First-principles data

Q: What does r2SCAN+rVV10 give for Br4Cl2Rb2Ru (C2/m)?
A: The total magnetic moment per atom is 0.00 μB/atom.

Task: estimate the r2SCAN result for Mg3Pd4Y (P4/mmm).
Answer: average Bader volume of Y 14.2 Å^3, average Bader volume of Mg 5.9 Å^3 and average Bader volume of Pd 26.7 Å^3

Task: estimate the r2SCAN result for Pd12Au3Sb (P4/mmm).
Answer: occupation n_5p per Sb atom 3.0 and barycentre of the filled part of the Sb 5p band referenced to the Fermi energy -4.92 eV

Q: What does r2SCAN+rVV10 give for ZnWO4 (C2/c)?
A: The C44 is 31.7 GPa, the C55 is 68.3 GPa, the C66 is 30.2 GPa, the C15 is -6.6 GPa, the C25 is 5.2 GPa and the C35 is -13.2 GPa.

Q: What does HSE06 give for Ho4O12Zr3 (P-1) (remark: 4f levels left out)?
A: The computed band gap is 5.83 eV.

Q: What does r2SCAN give for MnRh9Ti2 (P4/mmm)?
A: The Ti 3d projected DOS at the Fermi level (states/eV per Ti atom) is 0.69, the Mn 3d projected DOS at the Fermi level (states/eV per Mn atom) is 0.60 and the Rh 4d projected DOS at the Fermi level (states/eV per Rh atom) is 0.78.

Task: estimate the r2SCAN result for SrSnO3 (R-3c).
Answer: principal component of the electric field gradient at the oxygen site 9.32 ×10²¹ V/m², O quadrupolar asymmetry parameter ηQ 0.04, O NQCC (absolute value) 5.77 MHz and highest O NQR frequency 1.73 MHz

Q: What does r2SCAN give for GaIn8Sn5 (I-4)?
A: The ρλ along the worst axis is 16.3 ×10⁻¹⁶ Ω m².

Task: estimate the r2SCAN result for AsF7Zn (Imma).
Answer: mean Bader charge on zinc atoms 1.56 e, mean Bader charge on arsenic atoms 3.26 e and mean Bader charge on fluorine atoms -0.69 e

Task: estimate the r2SCAN result for AgHfIn (Pmmn).
Answer: average volume per atom 20.4 Å³ per atom

Task: estimate the r2SCAN result for Ga2MnSSe3 (P1).
Answer: C24 2.4 GPa, C25 0.1 GPa, C26 0.1 GPa, C34 2.5 GPa, C35 -2.6 GPa and C36 0.4 GPa

Q: What does r2SCAN give for B7Mo3Y (Pnma)?
A: The g(EF) is 0.24 per eV per atom.